Simulation summary

bare W(110), H2O adsorbed on a full inhibitor layer of HCOOH (bound by HCOOH → CHO2* + ½ H2; 7.4 per nm²), 1.48 nm² cell by transition-state theory on rev-vdW-DF2//r2SCAN+rVV10 (remark: r2SCAN+rVV10 missed its lab check on layers' densities and losses) -> Arrhenius E_des for intact molecular desorption at 250 °C 0.42 eV, base-10 logarithm of the rate constant for desorption of the intact molecule in s⁻¹ at 150 °C 10.5, base-10 logarithm of the rate constant for desorption of the intact molecule in s⁻¹ at 250 °C 11.5, base-10 logarithm of the rate constant for desorption of the intact molecule in s⁻¹ at 350 °C 12.2, base-10 logarithm of the rate constant for desorption of the intact molecule in s⁻¹ at 450 °C 12.6
methylated amorphous SiO2 (a model of SiOCH), with 2.8 Si-CH3 and 1.4 OH per nm², tris(dimethylamino)silane adsorbed on a full inhibitor layer of (dimethylamino)trimethylsilane (bound by SiMe3(NMe2) + H* → SiC3H9* + C2H7N; 0.7 per nm²), 1.45 nm² cell by transition-state theory on rev-vdW-DF2//r2SCAN+rVV10 (remark: not checked against measurements; one patch of a glass that a learned potential made; the slab may have a lower form; with estimated vibrations) -> Arrhenius E_des for intact molecular desorption at 250 °C 0.59 eV, base-10 logarithm of the rate constant for desorption of the intact molecule in s⁻¹ at 150 °C 11.3, base-10 logarithm of the rate constant for desorption of the intact molecule in s⁻¹ at 250 °C 12.7